Calculated properties

## ZrFe4Al (F-43m)
the RPA on the volume (on r2SCAN's orbitals) results
RPA equilibrium volume: 13.62 Å³ per atom

## rhombohedral Co3O12RuSr6 (No. 155), u: 5.0
the RPA on the spins' coupling (on r2SCAN+U's orbitals) results
remark: too small to rank the orders
RPA energy gain of ferromagnetic over antiparallel alignment: -4 meV per magnetic atom

## MoSi2-type Al2Os
DFT (r2SCAN) results
E_form: -0.63 eV per atom

## A15 Mo3Si (Pm-3n), (111) surface
DFT (r2SCAN) results
work function φ: 4.13 eV

## SrTi(BO3)2 (R-3), (10-14) surface
DFT (r2SCAN) results
IP: 6.51 eV

## antiperovskite Mn3PtN (Pm-3m)
DFT (r2SCAN) results
E_form: -0.66 eV per atom

## cubic PdSnZr(311) surface (No. 216)
DFT (r2SCAN) results
remark: may be polar
surface energy: 1.89 J/m²

## orthorhombic hafnium diphosphide (HfP2) (No. 62)
DFT (r2SCAN) results
total magnetic moment per atom: 0.00 μB per atom

## orthorhombic CNiTi3 (No. 63)
DFT (r2SCAN) results
total magnetic moment per atom: 0.00 μB per atom

## MAB phase Mn2AlB2 (Cmmm), (151) surface
DFT (r2SCAN) results
work function φ: 4.54 eV

## rhombohedral BiMg3Rh3 (No. 166)
DFT (r2SCAN) results
volumetric mass density: 7.92 g/cm³
energy above the lowest-energy combination of other phases: 41 meV/atom
crystal binding energy relative to isolated atoms: 3.81 eV per atom
electronic density of states at the Fermi level N(E_F): 0.49 per eV per atom

## monoclinic (C4H6O4)(CH4ON2) (No. 15)
hybrid DFT (HSE06) results
calculated band gap E_g: 6.57 eV

## cubic RhTeY (No. 216)
DFT (r2SCAN) results
E_form: -1.25 eV per atom

## rhombohedral C2PaY (No. 166)
DFT (r2SCAN) results
volumetric mass density: 8.54 g/cm³
energy above the lowest-energy combination of other phases: -47 meV/atom
crystal binding energy relative to isolated atoms: 7.01 eV per atom
electronic density of states at the Fermi level N(E_F): 0.13 per eV per atom

## orthorhombic arsenic pentaselenide (As2Se5) (No. 43)
DFT (r2SCAN) results
bulk modulus B_0: 8 GPa

## rhombohedral barium arsenate (Ba3(AsO4)2) (No. 166)
DFT (r2SCAN) results
r2SCAN full-QHA average linear CTE at 300 K: 17.2 ppm/°C
r²SCAN fraction of the positive part of CTE(300 K) compensated by modes with γ_i < 0: 0.00 %